Computed values

Within r2SCAN+rVV10 shifted to the HSE06 gap, copper indium telluride (I-42d) is found to have a calculated onset above band gap of 0.03 eV, an onset of direct absorption at 10 per μm of 2.00 eV, a direct absorption at 589 nm of 15 per μm and an efficiency of an ideal solar cell 0.5 μm thick by direct absorption of 30.2 %.
C11H4O3S2 (P21) was studied in r2SCAN+rVV10 shifted to the HSE06 gap, where its calculated onset above band gap equals 0.00 eV, its onset of direct absorption at 10 per μm equals 2.01 eV and its efficiency of an ideal solar cell 0.5 μm thick by direct absorption equals 27.3 %.
Within r2SCAN shifted to the HSE06 gap, SrCdPF (P4/nmm) is found to have a calculated onset above band gap of 0.03 eV, an onset of direct absorption at 10 per μm of 2.78 eV, a direct absorption at 589 nm of 1.8 per μm and an efficiency of an ideal solar cell 0.5 μm thick by direct absorption of 20.9 %.
Pb2HgO2I2 (C2/m) was studied in r2SCAN shifted to the HSE06 gap + SOC, where its calculated onset above band gap equals 0.48 eV, its onset of direct absorption at 10 per μm equals 3.16 eV, its direct absorption at 589 nm equals 0.00 per μm and its efficiency of an ideal solar cell 0.5 μm thick by direct absorption equals 6.2 %.
Within r2SCAN shifted to the HSE06 gap, Cu2U3S7 (P63) is found to have a calculated onset above band gap of 0.09 eV, an onset of direct absorption at 10 per μm of 1.53 eV, a direct absorption at 589 nm of 21 per μm and an efficiency of an ideal solar cell 0.5 μm thick by direct absorption of 30.5 %.
Within r2SCAN+rVV10 shifted to the HSE06 gap, ZrSnSe3S (Pmn21) is found to have a calculated onset above band gap of 0.68 eV, an onset of direct absorption at 10 per μm of 1.79 eV, a direct absorption at 589 nm of 14 per μm and an efficiency of an ideal solar cell 0.5 μm thick by direct absorption of 7.4 %.
Within r2SCAN+rVV10 shifted to the HSE06 gap, anti-Ruddlesden-Popper Ca4Sb2O (I4/mmm) is found to have a calculated onset above band gap of 0.30 eV, an onset of direct absorption at 10 per μm of 2.41 eV, a direct absorption at 589 nm of 4.9 per μm and an efficiency of an ideal solar cell 0.5 μm thick by direct absorption of 20.8 %.
Within r2SCAN shifted to the HSE06 gap, SrCrU2N5 (Immm) is found to have a calculated onset above band gap of 0.26 eV, an onset of direct absorption at 10 per μm of 1.72 eV, a direct absorption at 589 nm of 30 per μm and an efficiency of an ideal solar cell 0.5 μm thick by direct absorption of 23.6 %.
Within r2SCAN+rVV10 shifted to the HSE06 gap, CaYAsSe (R3m) is found to have a calculated onset above band gap of 0.86 eV, an onset of direct absorption at 10 per μm of 2.21 eV, a direct absorption at 589 nm of 6.6 per μm and an efficiency of an ideal solar cell 0.5 μm thick by direct absorption of 11.0 %.
RbNiI3 (P63/mmc) was studied in r2SCAN+U+rVV10 shifted to the HSE06 gap, where its calculated onset above band gap equals 0.27 eV, its onset of direct absorption at 10 per μm equals 2.96 eV, its direct absorption at 589 nm equals 0.00 per μm and its efficiency of an ideal solar cell 0.5 μm thick by direct absorption equals 6.6 %.
Within r2SCAN+U shifted to the HSE06 gap, MgFe4(PO4)4 (P-1) is found to have a calculated onset above band gap of 0.18 eV, an onset of direct absorption at 10 per μm of 4.02 eV, a direct absorption at 589 nm of 0.00 per μm and an efficiency of an ideal solar cell 0.5 μm thick by direct absorption of 3.3 %.
Within r2SCAN+rVV10 shifted to the HSE06 gap, C32H22O2 (P-1) is found to have a calculated onset above band gap of 0.04 eV and an onset of direct absorption at 10 per μm of 2.39 eV.